Calculated properties

Calculations on rhombohedral Ni3C with r2SCAN meta-GGA yield a cell length a of 4.552 Å and a c-axis lattice parameter of 12.81 Å. In experiments on Ni3C (R-3c), a = 4.553, c = 12.92 Å.
Calculations on the (010) CaMg2S3 surface (space group Immm) (film thickness 8.1 Å) with HISS yield an EA of 1.55 eV.
With r2SCAN meta-GGA, we obtain for In3Al2GaP6 (space group Cm) an E_f of -0.50 eV per atom.
Calculations on Ga_Al in rhombohedral LaAlO3 (space group R-3c) (1 in every 8 substituted) with r2SCAN meta-GGA yield a cell length a of 5.390 Å, a c-axis lattice parameter of 13.14 Å, a ⟨dNN⟩ (dopant site, 6-fold coordination) of 1.956 Å and a change in average atomic volume of 1.048 %.
With HSE06 hybrid DFT, we obtain for LaY5PSb5 (space group Cm) (remark: doubtful: it includes the strain energy of another functional's geometry) an E_f of -1.46 eV per atom.
Calculations on the (100) MnAuO3 surface (space group P2_1/m) (film thickness 8.9 Å) with r2SCAN+rVV10 (remark: not the ground state; doubtful: it includes the strain energy of another functional's geometry) yield a surface energy of 1.38 J/m2.
With DFT (PBEsol), we obtain for ScHf5N6 (space group C2/m) an electronic DOS in a window of about ±0.4 eV centered on the Fermi energy of 0.292 states/eV per atom.
Calculations on BaZnGe3 (space group I4mm) with PET-OMat-S (machine-learned potential) yield a volume of 23.4 Å³/atom.
With HSE06 hybrid DFT, we obtain for neutral Ti_Mo (next to 7 Nb and 1 Ti) in TiNb5Mo6 (space group Immm) (24-atom host supercell) an electronic DOS in a window of about ±0.4 eV centered on the Fermi energy of 0.765 states/eV per atom.
Calculations on the (110) Zr2O surface (space group Pnnm) (film thickness 11.4 Å) with r2SCAN meta-GGA yield an E_vac − EF of 3.35 eV.
Calculations on the (100) surface of Fe7Ga3 (space group C2/m) (12.7 Å film) with r2SCAN+rVV10 yield a magnetic moment of 1.75 μB/atom.
With r2SCAN meta-GGA, we obtain for the (001) PtBiSb surface (space group P2_13) (film thickness 6.6 Å) an EA of 4.41 eV.
With r2SCAN+rVV10, we obtain for Cu substituting for Ni in NiBiTe (space group Pmn21) (1 in 8) a substitution energy E_sub of 0.46 eV.
With r2SCAN+rVV10, we obtain for the (100) Sc2S3 surface (space group Fddd) (film thickness 3.7 Å) an EA of 4.17 eV.
Calculations on neutral Ti_Ir in TiIr2Ga (space group P4/mmm) (32-atom host supercell) with HSE06 hybrid DFT yield an electronic DOS in a window of about ±0.4 eV centered on the Fermi energy of 0.313 states/eV per atom.
With DFT-LDA, we obtain for the (11-20) Sc3S2 surface (space group R-3m) (film thickness 3.6 Å) an E_vac − EF of 2.90 eV.
With DFT (PBEsol), we obtain for BaIrSnGe (space group P4/nmm) an electronic DOS in a window of about ±0.2 eV centered on the Fermi energy of 0.419 states/eV per atom.
Calculations on the (100) WMoIrAg surface (space group Pmma) (film thickness 8.9 Å) with r2SCAN meta-GGA yield a surface energy of 2.16 J/m2.
With DFT (PBEsol), we obtain for Cs2VCl4Br2 (space group I4/mmm) a vt (polycrystal) of 1.234 km s⁻¹ and an elastic-constant Debye temperature TD of 131.8 K.
With r2SCAN meta-GGA, we obtain for Si_As in UAs (space group Pm-3m) (1 in every 16 substituted) an electronic DOS in a window of about ±0.4 eV centered on the Fermi energy of 1.135 states/eV per atom, a spin polarization near the Fermi level of 86.40 %, a total magnetization of the cell of 46.42 Bohr magnetons and a maximum atom-resolved spin moment of 2.735 Bohr magnetons.
With DFT (PBEsol), we obtain for neutral O_i in SrCaY4S8 (space group R3m) (28-atom simulation cell, with respect to the elemental phases) a formation energy E_f of -1.50 eV.
With HSE06 hybrid DFT, we obtain for the (100) Hf5C4N surface (space group I4/m) (film thickness 10.9 Å) a calculated band gap of 0.00 eV.
Calculations on the (11-20) surface of MgYNi2Si2 (space group P-3m1) (4.0 Å film) with HSE06 hybrid DFT yield an E_vac − EF of 3.85 eV.
Calculations on neutral Rb_i in RbTe (space group P-62m) (36-atom host supercell) with r2SCAN meta-GGA yield a total magnetization of the cell of 1 Bohr magnetons and a maximum atom-resolved spin moment of 0.057 Bohr magnetons.